Mn2Si (Immm, No. 71) was studied in r2SCAN meta-GGA, where its Mn 3d orbital occupancy per atom equals 5.8, its occupied Mn 3d band centre relative to EF equals -2.97 eV, its Si 3p orbital occupancy per atom equals 3.2 and its occupied Si 3p band centre relative to EF equals -4.45 eV.
Within r2SCAN meta-GGA, Pu2Ni4GaSi3 (P-4m2) is found to have a Pu 6d orbital occupancy per atom of 2.8, an occupied Pu 6d band centre relative to EF of -3.43 eV, a Pu 5f orbital occupancy per atom of 5.2, an occupied Pu 5f band centre relative to EF of -1.27 eV, a Ni 3d orbital occupancy per atom of 8.8 and an occupied Ni 3d band centre relative to EF of -2.27 eV.
Within r2SCAN meta-GGA, Ba3Gd2IrO9 (P-3m1, No. 164) is found to have an Ir 5d orbital occupancy per atom of 6.0, a mean energy of the filled iridium 5d states measured from the valence band edge of -4.98 eV, an O 2p orbital occupancy per atom of 5.0 and a mean energy of the filled oxygen 2p states measured from the valence band edge of -2.11 eV.
Sr2IrAl (R3m, No. 160) was studied in r2SCAN+rVV10, where its Ir 5d orbital occupancy per atom equals 8.5, its occupied Ir 5d band centre relative to EF equals -2.50 eV, its Al 3p orbital occupancy per atom equals 2.3 and its occupied Al 3p band centre relative to EF equals -2.82 eV.
Within r2SCAN meta-GGA, SrCa2Ge (Cmcm, No. 63) is found to have a Ge 4s orbital occupancy per atom of 1.8, an occupied Ge 4s band centre relative to EF of -7.82 eV, a Ge 4p orbital occupancy per atom of 4.5 and an occupied Ge 4p band centre relative to EF of -1.53 eV.
C16H20N2O2 (P2_1, No. 4) was studied in r2SCAN+rVV10, where its N 2p orbital occupancy per atom equals 3.2 and its mean energy of the filled nitrogen 2p states measured from the valence band edge equals -6.16 eV.
Within r2SCAN meta-GGA, Na2In3Ge (Cm, No. 8) is found to have a Ge 4p orbital occupancy per atom of 3.1 and an occupied Ge 4p band centre relative to EF of -2.59 eV.
Co3Mn3Sb2O16 (P1, No. 1) was studied in r2SCAN+U, where its Co 3d orbital occupancy per atom equals 7.1, its mean energy of the filled cobalt 3d states measured from the valence band edge equals -2.52 eV, its Mn 3d orbital occupancy per atom equals 4.8, its mean energy of the filled manganese 3d states measured from the valence band edge equals -3.97 eV, its Sb 5s orbital occupancy per atom equals 0.7 and its mean energy of the filled antimony 5s states measured from the valence band edge equals -8.31 eV.